Q: What does PBEsol give for the band of the O-H stretch of weakly hydrogen-bonded OH bonded to Si (one mode per cell) at the reacting site before the step Y-O-H* + HfCl4 → Y-O-HfCl3* + HCl (earlier: YCp3 binds at O-H and loses Cp as CpH, then H2O replaces the grafted group's Cp with OH, releasing CpH (twice)) on alpha-cristobalite SiO2 (101) surface carrying 4.9 × 10¹⁴ single silanols/cm² (slab model with a cell area of 1.6 nm²) (remark: not checked against measurements; one OH had gained or lost an atom beforehand, which the equation doesn't show)?
A: The IR intensity per cell from the dynamic dipole normal to the surface is 14 km/mol.